First-principles data

AuAl in P21/m, (111) top surface, current along [1-10], single crystal with fully diffuse surfaces | r2SCAN + a Boltzmann size-effect model (remark: not checked against measurements; its bulk resistivity comes from a calculation that missed its lab check) | thin-film resistivity at 295 K (5 nm thick) 39.2 μΩ cm | thin-film resistivity at 295 K (10 nm thick) 28.4 μΩ cm | thin-film resistivity at 295 K (20 nm thick) 22.7 μΩ cm
melt-quenched amorphous InGaZnO4 (quench rate 3 K/ps), O atom (bonded to 2 In and 1 Zn; to 2 In, 1 Ga and 1 Zn without the defect; 3.93 Å from the defect) at an O vacancy (charge +2; the missing O was bonded to 1 In, 1 Ga and 2 Zn; nearest metals Zn at 1.8 Å, Zn at 1.8 Å, Ga at 2.7 Å, In at 3.0 Å and Zn at 3.0 Å) | r2SCAN (remark: not checked against measurements; a learned potential made the glass; includes a lasting rearrangement of the glass; without the cell's charged background, about 0.2 eV higher per unit of positive charge; with the core hole its sign may differ) | initial-state O 1s binding-energy shift (relative to its element's mean in the defect-free film) -0.16 eV | initial-state O 1s binding-energy shift (relative to the same atom without the defect) -0.52 eV
zinc-blende AlP in F-43m, Ge on P's site, charge -1, no free-carrier scattering, 1e20 defects/cm³, 300 K, relaxation-time approximation | PBEsol (partly with r2SCAN force constants) + T-matrix and Boltzmann transport (remark: the same calculation in r2SCAN missed its lab check on dopants that give free carriers; the defect's scattering is probably a little low) | phonon frequency (below which 50% of the heat is carried) 2.1 THz | phonon mean free path (below which 50% of the heat is carried) 200 nm
ordered Hf0.5Zr0.5O2 in #7, substitutional manganese on the hafnium site (Mn_Hf), net spin 2 μB at charge +1 and 3 μB at charge 0 | HSE06 (remark: the spin is unsure; may be a broken-symmetry spin state) | mass-weighted displacement ΔQ between the charge states (+1/0) 3.21 amu^½ Å | largest displacement of an atom between the charge states (+1/0) 0.18 Å
Ru(0001), with a quarter layer of O in hcp hollows (2×2), Mo atom (in C6H6Mo; bonded to 6 C, and to O and 3 Ru of the surface) of reacted Mo(C6H6)2 (split into C6H6Mo (on O and Ru) and C6H6 (with no bond to the surface)), coverage 0.99 per nm² | RPBE ΔSCF on r2SCAN+rVV10 geometries (remark: not checked against measurements; other products may be lower; less sure for a transition metal in a compound) | core-level Mo 3d5/2 binding-energy shift (relative to Mo bonded to 12 C in gaseous Mo(C6H6)2, after adding the adsorbate-free surface's work function) 0.57 eV
a-GaZnO (Ga:Zn = 2:1), Ga atom (bonded to 5 O; 3.70 Å from the defect) at interstitial H (charge -1; as H on metal; nearest metals Zn at 1.6 Å, Zn at 1.7 Å, Zn at 2.4 Å, Zn at 2.8 Å and Ga at 3.5 Å) | r2SCAN (remark: such values missed their lab check; a learned potential made the glass; usually not the lowest form at this charge; includes a lasting rearrangement of the glass) | quadrupole coupling C_Q of ⁷¹Ga -13.4 MHz | field-gradient asymmetry η 0.28
the gas-phase reaction Si(nPr)(OMe)3 + NH3 → Si(NH2)(OMe)3 + C3H8 | r2SCAN-D4//PBE0-D3(BJ) (remark: not checked against measurements; the barrier from the reactants' complex may be much higher) | activation enthalpy at 298 K (one step, from separated reactants) 188.0 kJ/mol
SiH3 on Ni/Si-terminated NiSi(111) with preadsorbed acac (1.9 nm⁻²), 1.54 nm² cell, acac: acetylacetonate | RPBE//rev-vdW-DF2 (remark: the same calculation in rev-vdW-DF2 missed its lab check on clean surfaces; the clean surface's cell may differ in width) | change in adsorption energy from the clean surface (positive if weaker) 0.27 eV
a-In–Ga–Zn–O with cation ratio In:Ga:Zn = 1:1:4, O atom (bonded to 1 Ga and 3 Zn; 2.84 Å from the defect) at interstitial H (charge -1; as a hydroxyl; nearest metals Zn at 2.2 Å, Zn at 2.7 Å, In at 2.7 Å, Zn at 2.7 Å and Zn at 2.8 Å) | r2SCAN (remark: not checked against measurements; a learned potential made the glass; it may ionize in a larger cell; metals trap two of the electrons, and in HSE06 such forms are almost never as stable as charge +1; without the cell's charged background, about 0.2 eV higher per unit of positive charge; with the core hole its sign may differ) | initial-state O 1s binding-energy shift (relative to its element's mean in the defect-free film) 0.01 eV | initial-state O 1s binding-energy shift (relative to the same atom without the defect) -0.33 eV
AlN in #186, wurtzite structure, under a constant hydrostatic pressure of 4 GPa, in shear on (0001) along [1-100], other stresses relaxed, stress and strain counted from the hydrostatic state | HSE06 on r2SCAN geometries (remark: not checked against measurements) | ideal shear strength (estimated at r2SCAN's peak strain) 21.0 GPa
the reaction Ti(HF)(NH)F3* → Ti(NH)F3* + HF* on N/Ti-terminated TiN(100) | harmonic transition-state theory on r2SCAN+rVV10//rev-vdW-DF2 (remark: the same calculation in rev-vdW-DF2 missed its lab check on barriers; freeing the products takes more than this barrier; a reactant or product has no intact minimum) | log10 of the forward rate constant in s⁻¹ (200 °C) 9.3 | log10 of the forward rate constant in s⁻¹ (300 °C) 9.9 | log10 of the forward rate constant in s⁻¹ (400 °C) 10.4
α-cristobalite SiO2(101) with a single-silanol density of 4.9 nm⁻², band of the bend of OH bonded to Si (mixed with the Si-O stretch of OH bonded to Si; the higher in wavenumber of 2 such; 4 modes per cell) at the reacting site after the step Hf-O-H* + HfCl4 → Hf-O-HfCl3* + HCl (earlier: HfCl4 binds at O-H and loses Cl as HCl, then H2O replaces the grafted group's Cl with OH, releasing HCl (three times)), 1.6 nm² cell | r2SCAN+rVV10 (remark: such values missed their lab check in r2SCAN+rVV10; the product may have lower forms) | harmonic wavenumber (intensity-weighted mean) 919 cm-1 | harmonic wavenumber with D in place of H 720 cm-1
reaction Rh(acac)3* → Rh(acac)2* + acac* on Rh(111) precovered with 2.5 CH3 per nm², 1.57 nm² cell, acac: acetylacetonate | harmonic transition-state theory on RPBE//rev-vdW-DF2 (remark: the layer rearranges into a higher form than its reference, and a lower one may exist; the search may have missed a lower arrangement of the layer; any barrier to entering the layer is left out; DFT didn't follow the whole path; the saddle is mainly another motion than the bond's breaking; may be too fast, as any rise to the separated fragments isn't counted) | log10 of the reaction probability per collision from the gas (300 °C, if the layer doesn't block it) -33.1
CH2CNC* → CH2C* + CN* on Co/Si-terminated CoSi(100) | rev-vdW-DF2 (remark: this method missed its lab check) | activation barrier from the adsorbed reactant 1.11 eV
gaseous RhH(CO)4, name: tetracarbonylhydridorhodium | binary-encounter-Bethe (BEB) theory on Hartree-Fock orbitals with an ωB97M-V threshold (remark: not checked against measurements; Hartree-Fock's electronic state may differ from DFT's) | peak total electron-impact ionization cross section 15.4 Å² | electron energy at the peak of the ionization cross section 94 eV
3C-SiC in #216, carbon–silicon divacancy (V_C–V_Si), 3C polytype, charge -1, spin 1/2, about Cs symmetry, nucleus: C with 3 Si at 1.79 to 1.80 Å, 3.3 Å from the atom with the most spin, mean of 2 alike | r2SCAN on HSE06 geometries | net spin on the atom (in its Voronoi cell) 0.090 electrons
HfO2(-111) (monoclinic, hydroxylated, terminal OH 2.3/nm², bridging OH 2.3/nm²), band of the O-H stretch of OH bonded to Hf (2 modes per cell) at the reacting site before the step Mo(CO)6 → Mo(CO)5* + CO, 1.3 nm² cell | PBEsol (remark: not checked against measurements) | infrared intensity (per cell, field normal to the surface) 21 km/mol
MoO2(acac)2 adsorbed on Mo(110) precovered with 24.0 B per nm², 1.75 nm² cell, acac: acetylacetonate | r2SCAN+rVV10//rev-vdW-DF2 (remark: the same calculation in rev-vdW-DF2 missed its lab check on clean surfaces; a ligand has nearly left the adsorbed molecule; an adsorbed state may be short-lived; the search may have missed a lower arrangement of the layer; it binds differently on the clean surface) | change in adsorption energy from the clean surface (positive if weaker) 3.47 eV
amorphous Si3N4 with 4.3×10¹⁴ cm⁻² NH2 and 4.3×10¹⁴ cm⁻² NH, reaction [C4H7O2]* + MoCl5 → Cl* + [C4H7O2]MoCl4 at a full inhibitor layer of butanoic acid (bound by nPrCOOH + NH2* → C4H7O2* + NH3; 4.3 per nm²), less one molecule per cell,, 1.16 nm² cell | optB88-vdW//r2SCAN+rVV10 (remark: not checked against measurements; its edge-sharing tetrahedra may be unusually reactive; one patch of a glass that a learned potential made; the slab has a lower form) | reaction energy (from the separated reactants to the adsorbed products) -0.93 eV
Mo vacancy in a stack of amorphous Al2O3 between Mo(110) electrodes with 6.2 more O per nm², 4.4 Å inside the electrode from interface 1, at a site bonded to 14 Mo, 8.9×10¹³ per cm² | PBEsol (remark: one site in one model; only its sign was checked against measurements) | shift of the electron barrier (positive if the effective work function rises) 0.01 eV
gas-phase dissociation Mo(CO)2(CNMe)⁺ → Mo(CO)(CNMe)⁺ + CO, CNMe: methyl isocyanide | ωB97M-V//ωB97X-D3(BJ) (remark: not checked against measurements; unsure, as CCSD(T) disagrees; a ground state's spin is unsure) | dissociation energy at 0 K 1.15 eV
Pca2₁ HfO2 with 6.25% Gd on cation sites, compensated by vacancies on 1.56% of O sites, stress-free, one quasi-random Hf30Gd2O63 cell, uniform polarization reversal through the tetragonal structure | HSE06 on r2SCAN+rVV10 geometries (remark: not checked against measurements; the tetragonal structure is distorted) | switching barrier 63.9 meV per formula unit
Si(111) terminated with one H per outermost Si atom, etch step (*Si)GeCl3 + H(g) → *Si• + GeHCl3(g) (H• breaking the last Ge-Si back bond, from the Ge side), 1.15 nm² cell | HSE06-D3(BJ)//r2SCAN+rVV10 (remark: not checked against measurements) | adsorption energy before reaction (negative if bound) -0.01 eV | reaction energy (from the separated reactants to the separated products) -0.26 eV
reaction of adsorbed H2 with adsorbed F to give adsorbed HF and adsorbed H on the Al-terminated (110) surface of Al3Ti | r2SCAN+rVV10//rev-vdW-DF2 (remark: the same calculation in rev-vdW-DF2 missed its lab check; the saddle has no imaginary mode on a rigid slab; DFT didn't follow the whole path) | activation barrier from the separately adsorbed reactants 1.25 eV
adsorbate-free InAs(110), reaction Mg (adatom) + In (top layer) → Mg (top layer) + In (adatom) (an adatom's exchange into the top layer), 1.57 nm² cell | r2SCAN+rVV10 (remark: not checked against measurements) | reaction energy -0.71 eV
[Ta(C3H7NO2)(OH)5](aq), octahedral, singlet, ligand bound by 1 carboxyl O, protonated at amine N; ligand, in any protonation state: β-alaninate | ωB97M-V/SMD//B3LYP-D4 with no outer waters | intrinsic atomic orbital charge on Ta 1.98 e | intrinsic atomic orbital charge on the β-alaninate ligand 0.27 e | mean intrinsic atomic orbital charge per hydroxide ligand -0.45 e | intrinsic atomic orbital charge on the most positive H 0.409 e
polar orthorhombic (Pca21) ZrO2 with La on 12.5% of the cation sites and Ta on 12.5% of the cation sites, stress-free, one quasi-random Zr24La4Ta4O64 cell, single domain, axis 1 the long one and 3 along the polarization as counted from fluorite | r2SCAN (remark: not checked against measurements; the polar phase is strongly distorted) | piezoelectric constant e31 -2.13 C/m² | piezoelectric constant e32 -1.23 C/m² | piezoelectric constant e15 -0.63 C/m² | piezoelectric constant e24 0.54 C/m²
NiBi2 in #12, r2SCAN structure, axes b < c < a | PBEsol + Boltzmann transport with a constant relaxation time (remark: the same calculation in r2SCAN missed its lab check on Hall coefficients for a constant mean free path; the mean Hall coefficient's sign depends on the scattering that is assumed) | ordinary weak-field Hall coefficient at 295 K (negative if electron-like) (averaged over directions) -0.414 ×10⁻¹⁰ m³/C
Mg cluster with 5 atoms on W(110), lowest heaped or upright form | r2SCAN+rVV10 | shortest Mg-Mg distance within the cluster 2.89 Å | shortest distance to a surface W atom 2.82 Å | net Bader charge on the cluster 4.00 e | net Hirshfeld spin moment on the cluster 0.0 μB | adhesion energy against the free cluster frozen in this shape (positive if bound) 9.19 eV
intermediate in the gas-phase ligand-exchange reaction ZrF4 + Al(C2H5)3 → Zr(C2H5)F3 + Al(C2H5)2F, singlet, with both the old and the new bonds | ωB97X-D3(BJ) | entropy at 298 K and 1 bar relative to the separated reactants -185.2 J/(mol K) | Zr-Al distance (additional bond between the two reactants) 2.70 Å | Zr-Al Mayer bond order (additional bond between the two reactants) 0.16 | Zr-C distance (additional bond between the two reactants) 2.61 Å | Zr-C Mayer bond order (additional bond between the two reactants) 0.33 | total Hirshfeld charge on the first reactant's atoms -0.21 e
Ga2O3 in the amorphous phase, O atom (of a hydroxyl; neighbours Ga at 1.96 Å (which has 4 O), Ga at 2.15 Å (6 O), Ga at 2.25 Å (5 O); H at 0.979 Å; 0.98 Å from the defect) at interstitial H (charge +1; as a hydroxyl; nearest metals Ga at 2.5 Å, Ga at 2.7 Å, Ga at 2.8 Å, Ga at 2.8 Å and Ga at 2.8 Å) | r2SCAN (remark: not checked against measurements; a learned potential made the glass; without the cell's charged background, about 0.2 eV higher per unit of positive charge; with the core hole its sign may differ) | initial-state O 1s binding-energy shift (relative to its element's mean in the defect-free film) 1.31 eV | initial-state O 1s binding-energy shift (relative to the same atom without the defect) 1.71 eV
the gas-phase dissociative electron attachment e⁻ + AlF3(NHMe2) → AlF3⁻ + HNMe2 | CCSD(T)//ωB97X-D3(BJ) (remark: not checked against measurements) | thermochemical threshold energy at 0 K 1.02 eV